{"formula": "a shorted capacitor of wurtzite Al0.67Sc0.33N (0001) between Mo(110) electrodes", "case": "8 cation planes thick, ordered alloy with zigzag chains of the rarer cation, at -2% biaxial strain, bcc Mo strained to fit the film, abrupt single-domain model, at the interface that the polarization points toward", "xc": "r2SCAN+rVV10", "remark": "not checked against measurements; the electrode is strained by up to 6.3%", "areal density of contacts from the film's Sc to the electrode's Mo [per nm²]": 18.8, "shortest length of contacts from the film's Sc to the electrode's Mo [Å]": 2.80, "mean length of contacts from the film's Sc to the electrode's Mo [Å]": 3.47}